Calculated properties

low-density non-crystalline InGaZnO4 (mass density 5.53 g/cm³), Zn atom (neighbours O at 1.89 and 1.93 Å; H at 1.68 and 1.75 Å; nearest metal Ga at 3.15 Å; 1.68 Å from the defect) at an O vacancy holding two H (charge +1; as two H on metals; the missing O was bonded to 1 Ga and 2 Zn; nearest metals Zn at 1.8 Å, Ga at 2.2 Å, Zn at 2.5 Å, Zn at 3.3 Å and Ga at 3.7 Å) / HSE06 on r²SCAN geometries (remark: a learned potential made the glass; the structure isn't a minimum in HSE06; this form is never the stable one in HSE06) / net s spin on the atom (in its PAW sphere): -0.014 electrons / net p spin on the atom (in its PAW sphere): 0.013 electrons / net d spin on the atom (in its PAW sphere): 0.052 electrons